Simulation summary

When Zn₂CdMgO₄ (I4/mmm, No. 139) is calculated with PBEsol (remark: doubtful: the cell and its end members may not have kept one structure), the formation energy referenced to the P4/mmm phases of MgZnO₂ and CdZnO₂ is 17.11 meV per atom.